{"formula": "reaction NH* + O* → OH* + N* on Si-terminated MnP-type RhSi(011) (axes b < a < c)", "xc": "optB88-vdW//rev-vdW-DF2", "remark": "not checked against measurements", "ΔE_rxn (species adsorbed separately) [eV]": -0.46}
{"formula": "otherwise clean Si(001)-2×1 with one P atom occupying the closest equivalent top site that is not bonded to the site", "case": "reaction H* + H* → H2(g) (recombinative desorption) at neighbouring atoms of two dimers in one row (Si-H and Si-H), 2.36 nm² cell", "xc": "r2SCAN+rVV10", "remark": "not checked against measurements; a bare dimer is flat rather than buckled in some state", "reaction energy with products at infinite separation [eV]": 2.03, "energy change of reaction up to the adsorbed products [eV]": 2.13}
{"formula": "reaction Ru(cymene)* → Ru* + cymene* on Ru(0001)", "case": "cymene: p-cymene", "xc": "RPBE//rev-vdW-DF2", "remark": "this method puts whole depositions too far uphill", "ΔE_rxn (species adsorbed separately) [eV]": 0.74}
{"formula": "the reaction CHNH2* → CHNH* + H* on Si-terminated C49-TiSi2(021) (axes a < c < b)", "xc": "rev-vdW-DF2", "remark": "not checked against measurements", "ΔE_rxn (species adsorbed separately) [eV]": -0.26}
{"formula": "the reaction C2H5* → CH3CH* + H* on Ir(111)", "xc": "rev-vdW-DF2", "remark": "not checked against measurements", "ΔE_rxn (species adsorbed separately) [eV]": -0.16}
{"formula": "bond scission of adsorbed CH3CHNH that gives CH3CNH* and H* on rhodium (111)", "xc": "r2SCAN+rVV10//rev-vdW-DF2", "remark": "not checked against measurements; the slab's lower magnetic state isn't used", "ΔE_rxn (species adsorbed separately) [eV]": -0.46}
{"formula": "Ta(NH)I2(ads) → Ta(NH)I(ads) + I(ads) on ε-TaN(10-11) (N termination)", "xc": "r2SCAN+rVV10//rev-vdW-DF2", "remark": "this method puts whole depositions too far uphill", "ΔE_rxn (species adsorbed separately) [eV]": -0.11}
{"formula": "(CH3)3CNH* → (CH3)3CN* + H* on the Si-terminated tetragonal WSi2(112) surface", "xc": "rev-vdW-DF2", "remark": "not checked against measurements", "ΔE_rxn (species adsorbed separately) [eV]": -0.16}
{"formula": "B/P co-doped amorphous silica (3 B and 2 P per 14 Si, Si28B6P4O75 supercell)", "case": "reaction B-O + H2 → B-H + H-O of one molecule with one B-O bond, lowest found in a search over such bonds", "xc": "rev-vdW-DF2 on r2SCAN+rVV10 geometries", "remark": "the same calculation in r2SCAN+rVV10 missed its lab check on reaction energies; the glass is a bond-switching model", "ΔE_rxn (vs. free molecule + empty glass, negative = favourable) [eV]": 0.42}
{"formula": "the reaction Co(iPr-dad)* → Co* + iPr-dad* on Si-terminated CoSi2(111)", "case": "iPr-dad: 1,4-diisopropyl-1,4-diazabutadiene", "xc": "optB88-vdW//rev-vdW-DF2", "remark": "this method puts whole depositions too far uphill", "ΔE_rxn (species adsorbed separately) [eV]": 0.16}
{"formula": "the reaction NH3* → NH2* + H* on Mo(110) precovered with 1.1 C6H6 per nm²", "case": "1.75 nm² cell", "xc": "optB88-vdW//rev-vdW-DF2", "remark": "not checked against measurements", "ΔE_rxn (species adsorbed separately) [eV]": -0.87}
{"formula": "step in which adsorbed Al(C2H5)2 and adsorbed IrCl(CO)3 react to give adsorbed Al(C2H5)2Cl and adsorbed Ir(CO)3 on Al/Ir-terminated IrAl(110)", "xc": "rev-vdW-DF2", "remark": "this method puts whole depositions too far uphill", "ΔE_rxn (species adsorbed separately) [eV]": -0.79}
{"formula": "bare TiN(100) slab", "case": "reaction RuCp2 → C10H9Ru* + H* (by C-H scission, with the H going to the surface's N; RuCp2 = bis(cyclopentadienyl)ruthenium) at a full inhibitor layer of acetic acid (bound by AcOH → C2H3O2* + ½ H2; 5.6 per nm²), 1.78 nm² cell", "xc": "r2SCAN+rVV10", "remark": "not checked against measurements; a product has no bond to the surface, and might desorb", "final-state energy with products adsorbed, relative to reactants at infinite separation [eV]": 2.47}
{"formula": "α-cristobalite SiO2(101) with 4.9 single Si-OH groups per nm²", "case": "reaction O-Zr(NMe2)3* + H2O → O-Zr(NMe2)2(OH)* + HNMe2 (co-reactant's ligand exchange; following O-H* + Zr(NMe2)4 → O-Zr(NMe2)3* + HNMe2; the grafted Zr is bonded to one O and one OH of the surface), 1.63 nm² cell", "xc": "rev-vdW-DF2//r2SCAN+rVV10", "remark": "not checked against measurements; other bonds change too; the starting surface has a lower form", "ΔE_rxn from the separated reactants to the separated products [eV]": -1.33, "energy change from separated reactants to products still adsorbed on the surface [eV]": -1.37}
{"formula": "reaction Hf(NH3)CpCl2* → Hf(NH3)CpCl* + Cl* on Hf/N-terminated HfN(100)", "xc": "rev-vdW-DF2", "remark": "this method puts whole depositions too far uphill; the program warned about an electronic state", "ΔE_rxn (species adsorbed separately) [eV]": 0.03}
{"formula": "SiClF3(a) → SiF3(a) + Cl(a) on the Si-terminated (111) face of NiSi2", "xc": "r2SCAN+rVV10//rev-vdW-DF2", "remark": "not checked against measurements", "ΔE_rxn (species adsorbed separately) [eV]": -0.90}
{"formula": "amorphous HfO2 surface with an OH density of 6.7 nm⁻²", "case": "reaction Si(nBu)(OH)3 → Si(nBu)(OH)2* + OH* (Si(nBu)(OH)3 = butyltrihydroxysilane), 1.19 nm² cell", "xc": "HSE06-D3(BJ)//r2SCAN+rVV10", "remark": "not checked against measurements; one patch of a glass that a learned potential made; other bonds change too", "final-state energy with products adsorbed, relative to reactants at infinite separation [eV]": -1.26}
{"formula": "bare (110) face of tungsten", "case": "reaction Si(OH)(OtBu)3 → Si(OH)(OtBu)2* + OtBu* (Si(OH)(OtBu)3 = tris(tert-butoxy)(hydroxy)silane), 1.13 nm² cell", "xc": "rev-vdW-DF2//r2SCAN+rVV10", "remark": "not checked against measurements", "ΔE_rxn (separated reactants → adsorbed products, surface annealed) [eV]": -2.80}
{"formula": "reaction Si2* → 2 Si* on Co/Si-terminated CoSi(100)", "xc": "rev-vdW-DF2", "remark": "not checked against measurements", "ΔE_rxn (species adsorbed separately) [eV]": 0.31}
{"formula": "reaction cyclo[CCHCHCHCHCH]* → cyclo[CCCHCHCHCH]* + H* on Mo/N-terminated β-Mo2N(001)", "xc": "RPBE//rev-vdW-DF2", "remark": "not checked against measurements", "ΔE_rxn (species adsorbed separately) [eV]": -0.06}
{"formula": "CHCHO* → HCO* + CH* on Co(0001)", "xc": "optB88-vdW//rev-vdW-DF2", "remark": "not checked against measurements", "ΔE_rxn (species adsorbed separately) [eV]": 0.25}
{"formula": "Si36N22C28H54 model of a-SiCN:H at 39 at% H", "case": "reaction Si-CH3 + NH3 → Si-NH2 + CH4 of one molecule with one Si-CH3 bond, at one 1.87 Å bond picked as typical, with the attacked Si bonded to 2 N and 2 C, and the leaving C to 3 H and 1 Si at angles of 107°, 111° and 115° to the bond", "xc": "rev-vdW-DF2 on r2SCAN+rVV10 geometries", "remark": "the same calculation in r2SCAN+rVV10 missed its lab check on reaction energies; the glass is a bond-switching model", "reaction energy E_rxn (w.r.t. the isolated molecule and bare glass, by-product outgassed, negative if downhill) [eV]": -0.67}
{"formula": "AlH(CH3)2Cl(a) → AlH(CH3)2(a) + Cl(a) on the Al-terminated (100) face of RuAl", "xc": "optB88-vdW//rev-vdW-DF2", "remark": "this method puts whole depositions too far uphill", "ΔE_rxn (species adsorbed separately) [eV]": -0.02}
{"formula": "amorphous Si52N56H16 (a model of Si-rich SiN:H at 13 at.% H concentration)", "case": "reaction Si-H + H2O → Si-OH + H2 of one molecule with one Si-H bond, at one 1.48 Å bond picked as typical, with the attacked Si bonded to 1 H and 3 N, and the leaving H to 1 Si", "xc": "rev-vdW-DF2 on r2SCAN+rVV10 geometries", "remark": "the same calculation in r2SCAN+rVV10 missed its lab check on reaction energies; the glass is a bond-switching model", "reaction energy E_rxn (w.r.t. the isolated molecule and bare glass, by-product outgassed, negative if downhill) [eV]": -1.10}
{"formula": "the reaction CH3CH(CH2)NCHCNC(CH2)CH3* → CH3C(CH2)NCCHN* + CH3CHCH2* on Ni-terminated δ-Ni2Si(100) (axes b < a < c)", "xc": "rev-vdW-DF2", "remark": "not checked against measurements", "ΔE_rxn (species adsorbed separately) [eV]": -0.38}
{"formula": "SiH2I2(a) → SiH2I(a) + I(a) on the Si-terminated (10-12) face of TaSi2", "xc": "r2SCAN+rVV10//rev-vdW-DF2", "remark": "not checked against measurements; the surface itself rearranges", "ΔE_rxn (species adsorbed separately) [eV]": -1.03}
{"formula": "Al(N(CH3)2)2* + TiBr4* → Al(N(CH3)2)2Br* + TiBr3* on the Al-terminated γ-TiAl(110) surface", "xc": "rev-vdW-DF2", "remark": "this method puts whole depositions too far uphill", "ΔE_rxn (species adsorbed separately) [eV]": 0.02}
{"formula": "reaction Ni(iPr-amd)* → Ni(CH3CH(CH3)NC(CH3)NC(CH3)CH3)* + H* on Al/Ni-terminated NiAl(110)", "case": "iPr-amd: N,N'-diisopropylacetamidinate", "xc": "optB88-vdW//rev-vdW-DF2", "remark": "this method puts whole depositions too far uphill", "ΔE_rxn (species adsorbed separately) [eV]": 0.56}
{"formula": "surface step SiF2N(CH3)2(ads) → SiFN(CH3)2(ads) + F(ads) on CsCl-structured RuSi(110) with mixed Ru/Si termination", "xc": "r2SCAN+rVV10//rev-vdW-DF2", "remark": "not checked against measurements", "ΔE_rxn (species adsorbed separately) [eV]": 0.97}
{"formula": "(010)-oriented β-Ga2O3 with a hydroxylated surface, 5.8 terminal and 5.8 bridge-bonded OH per nm²", "case": "reaction O-H* + Zr(NMe2)4 → O-Zr(NMe2)3* + HNMe2 (first ligand exchange), 1.37 nm² cell", "xc": "ωB97M-V//r2SCAN+rVV10", "remark": "not checked against measurements; other bonds change too", "ΔE_rxn from the separated reactants to the separated products [eV]": -1.82, "energy change from separated reactants to products still adsorbed on the surface [eV]": -2.82, "desorption energy of the gaseous product [eV]": 1.00}
{"formula": "β-Si3N4(0001) with 6.0 NH2 and 6.0 NH per nm²", "case": "etch step (*N)SiF3 + NH3(g) → *NH + SiF3(NH2)(g) (NH3 breaking the last Si-N back bond; once the site has reacted with 2 HF), 1.50 nm² cell", "xc": "r2SCAN+rVV10", "remark": "not checked against measurements; the by-product is still bonded", "reaction energy with products still adsorbed, relative to the separated reactants [eV]": -0.26, "product desorption energy [eV]": 0.46}
{"formula": "hydrogen-passivated germanium (110) surface outside the reaction site", "case": "reaction SiCl2(g) → SiCl2* (addition to dangling bonds; the Si atom bridges the two sites) at two bonded surface atoms (bare Ge and bare Ge), 1.36 nm² cell", "xc": "RPBE//r2SCAN+rVV10", "remark": "not checked against measurements", "product energy referenced to the separated reactants [eV]": -0.72}